formula, space group, system, theory, remark, CBM effective mass [m₀]
Cs1 K1 Se1, P4/nmm, using the CsTlSe cell parameters, DFT-HSE06, -, 0.28
As1 B4 N1 P2, Pm, -, GAM, -, 0.52
Cd1 Pb1 Se2, P3m1, under 6 GPa, TM, doubtful, 0.73
I1 P1 Sr2, R3̄m, -, mBJ, -, 0.53
2H-WSe₂, -, sheared by +3.38% between the [112̄0] and [11̄00] axes, DFT-r2SCAN, doubtful, 0.52
Al1 As1 Ga1 Sb1, Pmc2₁, -, SCAN, -, 0.06
Ge2 H6 O2 S1, Cmcm, -, rVV10, -, 0.78
Mo1 S3 Te1 W1, -, "two-dimensional structure, biaxially strained in plane by +1.6%", DFT-r2SCAN, -, 0.39
Al2 Ga1 In2 N5, I4̄m2, -, DFT-r2SCAN, -, 0.19
Be2 Cd1 Mg1 S4, P3m1, -, WC, -, 0.30
Au1 Ga1 S1 Te1, Cc, -, DFT-PBEsol, doubtful, 0.25
cubic double perovskite Sr₂AlTaO₆, -, "+1.5% (110) biaxial strain, out-of-plane dimension fixed", vdW-DF3-opt2, -, 0.86
O6 Sr1 Ta2, P3̄1m, "biaxial ε∥ = +1.2%, (101̄0) plane", GLLB-SC, doubtful, 1.99
SrCu3InS4, Ama2, -, AM05, -, 0.20
F6 Ge1 Mn1, P1̄, -, HSEsol, -, 0.57
AgAlTiSe4, I-4, -, DFT-HSE06, -, 0.91
Lu1 Mg2 O6 Sb1, R3, using the Mg₂ScSbO₆ cell parameters, LAK, -, 0.42
As2 Br2 Mo1 W1, P3m1, "biaxial ε∥ = -2%, (0001) plane", vdW-DF, -, 0.45
Au1 Na1 O2, Cmcm, [010] axis strained uniaxially by +3%, DFT-r2SCAN, -, 0.75
Hg1 Mg1 Te2, Pmn2₁, "under uniaxial strain of +1.5% in the [010] direction, other dimensions fixed", DFT-HSE06, -, 0.11
C6H6AlIO2, P-1, at 2 GPa, rVV10, doubtful, 2.07
Ag2 Cd1 Cs1 F5, Immm, -, HLE17, -, 0.54
NaHSe, P4mm, -, r²SCAN+D3(BJ), -, 0.38
SrGeTe2, P4/mmm, -, DFT-r2SCAN, doubtful: the result may have an error that comes from the set-up or the analysis, 0.13
O4 Sn1 U1, I4₁/amd, -, DFT-HSE06, doubtful, 6.73
C4 Cl3 Co1 O4 Si1, R3, under 4.5 GPa, DFT (LDA), -, 6.95
SnPbTi2O6, Amm2, -, DFT-PBEsol, -, 0.88
C₂H₇N₃O₂, P1̄, under 4 GPa, HISS, -, 2.67
Cd2 Mg2 Se3 Te1, Pm, -, DFT-r2SCAN, -, 0.16
Al1 Ca2 O6 Ta1, Fm3̄m, using the Sr₂AlTaO₆ cell parameters, WC, -, 0.79
Hf1 N2 Pb1, P4/nmm, -, DFT (LDA), -, 0.21
Ca1 O2, Pa3̄, -, r²SCAN+D4, doubtful, 3.17